DFT results

We ran DFT (PBEsol) on monoclinic Te3SeO12 (P2, monoclinic) and found that its largest normal-mode wavenumber at the simulation cell's Brillouin-zone center is 779.3 1/cm, its enthalpy of mixing ΔH_mix from the Pnna end members TeO3 and SeO3 is 7.390 meV atom⁻¹ and its hole eff. mass (directional harmonic avg.) is 2.527 m0.